Computed values

| Compound | Symmetry | Theory | Result |
|---|---|---|---|
| orthorhombic Y2Au3Ge | #25 | DFT-r2SCAN | stiffness matrix element C44 43.9 GPa; stiffness matrix element C55 26.3 GPa; stiffness matrix element C66 39.6 GPa |
| orthorhombic Sr2IrPdGa4 | #38 | DFT-r2SCAN | stiffness matrix element C44 19.0 GPa; stiffness matrix element C55 26.3 GPa; stiffness matrix element C66 51.1 GPa |
| monoclinic Sc3Co2 | #12 | DFT-r2SCAN | stiffness matrix element C11 113 GPa; stiffness matrix element C12 52.5 GPa; stiffness matrix element C13 53.6 GPa; stiffness matrix element C22 114 GPa; stiffness matrix element C23 52.6 GPa; stiffness matrix element C33 108 GPa |
| AgAu4 | C2/m | DFT-r2SCAN | stiffness matrix element C46 7.1 GPa |
| Ca2B6O11 | P21/c | DFT-r2SCAN | stiffness matrix element C44 61.1 GPa; stiffness matrix element C55 51.4 GPa; stiffness matrix element C66 78.8 GPa; stiffness matrix element C15 44.6 GPa; stiffness matrix element C25 15.4 GPa; stiffness matrix element C35 23.6 GPa |
| Ba4BiAsO | I4mm | r²SCAN+rVV10 | stiffness matrix element C11 65.6 GPa; stiffness matrix element C12 27.0 GPa; stiffness matrix element C13 22.0 GPa; stiffness matrix element C33 63.7 GPa; stiffness matrix element C44 17.3 GPa; stiffness matrix element C66 24.8 GPa |
| rhombohedral CaThP2 | #166 | r²SCAN+rVV10 | stiffness matrix element C11 149 GPa; stiffness matrix element C12 41.7 GPa; stiffness matrix element C13 46.9 GPa; stiffness matrix element C33 114 GPa; stiffness matrix element C44 53.7 GPa; stiffness matrix element C14 13.0 GPa |
| monoclinic BaLaZrN3 | #11 | DFT-r2SCAN | stiffness matrix element C11 241 GPa; stiffness matrix element C12 66.2 GPa; stiffness matrix element C13 46.1 GPa; stiffness matrix element C22 133 GPa; stiffness matrix element C23 90.9 GPa; stiffness matrix element C33 198 GPa |
| triclinic Re3Se4Cl | #2 | r²SCAN+rVV10 | stiffness matrix element C11 132 GPa; stiffness matrix element C12 13.5 GPa; stiffness matrix element C13 14.0 GPa; stiffness matrix element C22 127 GPa; stiffness matrix element C23 15.8 GPa; stiffness matrix element C33 39.6 GPa |
| monoclinic Ba2Y3Se6 | #12 | r²SCAN+rVV10 | stiffness matrix element C46 14.2 GPa |
| tetragonal TaRh2Zn | #139 | DFT-r2SCAN | stiffness matrix element C11 309 GPa; stiffness matrix element C12 188 GPa; stiffness matrix element C13 206 GPa; stiffness matrix element C33 329 GPa; stiffness matrix element C44 122 GPa; stiffness matrix element C66 150 GPa |
| trigonal Pt2RhTe6 | #162 | r²SCAN+rVV10 | stiffness matrix element C11 161 GPa; stiffness matrix element C12 53.3 GPa; stiffness matrix element C13 31.2 GPa; stiffness matrix element C33 58.8 GPa; stiffness matrix element C44 31.8 GPa; stiffness matrix element C15 15.4 GPa |